DFT results

compound; space group; system; method; calculated band gap [eV]
YPt2GaGe; P4/nmm; (100) surface, 4.1 Å film; HISS; 0.00